DFT results

Mg2ZrTiO6 [R3, rhombohedral] | HSE06+BSE | binding energy E_b of the lowest-energy direct exciton: 1.025 eV | E_X (lowest bright state): 4.370 eV | refractive index at λ = 589 nm from the Bethe–Salpeter equation: 2.167
Y5PtTe4 (110) surface [I4/mmm, tetragonal], t_film = 8.9 Å | DFT (r2SCAN) | average nearest-neighbour interatomic distance: 2.885 Å | extent of the slab's atomic coordinates along the surface normal: 6.574 Å | minimum nearest-neighbour distance: 2.665 Å
In2GaP2Sb [I-4m2, tetragonal] | PET-MAD-S 1.6+D3(BJ) (machine-learned potential) | shear modulus (VRH average): 28.23 GPa | modulus of elasticity (Hill average): 73.48 GPa | elastic stiffness coefficient c11: 102.6 GPa | elastic stiffness coefficient c12: 31.76 GPa | elastic stiffness coefficient c13: 48.43 GPa | elastic stiffness coefficient c33: 92.86 GPa
Nb4MoSSe9 [R3m, rhombohedral], Sb_Se defect (site 8 of 9), with 11.1% antimony | rVV10 (remark: doubtful) | total spin magnetic moment of the cell: 0.461 Bohr magnetons
calcium monophosphide (CaP) [P-62m, hexagonal], Sn_P defect (site 1 of 2), 1 in every 18 substituted | M08-HX (remark: doubtful) | calculated largest energy gap near the Fermi level: 1.725 eV | calculated highest occupied to lowest unoccupied eigenvalue gap: 1.725 eV | total spin magnetic moment of the cell: 1 Bohr magnetons
Zr3Ru4Ga [P4/mmm, tetragonal], neutral Ga_Zr defect (8-fold site), vs. pure elements, 32 atoms/cell | MS1 (remark: doubtful: it includes the strain energy of another functional's geometry) | formation energy: 0.63 eV
LiAuC2 [P-6m2], (11-20) surface, 5.6 Å film | hybrid DFT (HSE06) | IP: 6.49 eV
TbCuSb2 (101) surface [P4/nmm, tetragonal], t_film = 7.8 Å | DFT (PBEsol) | average nearest-neighbour interatomic distance: 2.735 Å | extent of the slab's atomic coordinates along the surface normal: 6.997 Å | minimum nearest-neighbour distance: 2.512 Å
FrAlGe (100) surface [P4/nmm, tetragonal], t_film = 10.8 Å | TASK | workfunction: 1.78 eV
CdSe [Fm-3m], S substituting for Se, 1 in 27 | DFT (LDA) (remark: doubtful: it includes the strain energy of another functional's geometry) | ΔE_sub: -0.24 eV
Fe4Pd4Ni [I4/mmm], (001) surface, 7.2 Å film | SOGGA | workfunction: 4.54 eV
Zn2GaNO2 [Cmc2_1, orthorhombic], Pb_Ga defect, 1 in every 6 substituted | HLE17 (remark: doubtful) | total spin magnetic moment of the cell: 0.923 Bohr magnetons
σ-nickel(II) pyrophosphate, neutral Vac_Ni defect, vs. pure elements, 44 atoms/cell | DFT (r2SCAN) (remark: not the ground state) | formation energy: 4.76 eV
Y6As3TeS2 [C2/m], neutral S vacancy, 36-atom cell, from the pure elements | hybrid DFT (HSE06) (remark: doubtful: it includes the strain energy of another functional's geometry) | formation energy: 4.65 eV
BaPtAl2 (11-20) surface [R3m, rhombohedral], t_film = 10.9 Å | optB88-vdW | calculated E_gap: 0.00 eV
La5Ag4Al (110) surface [P4/mmm, tetragonal], t_film = 10.6 Å | DFT (PBEsol) | surface energy: 0.86 J m⁻²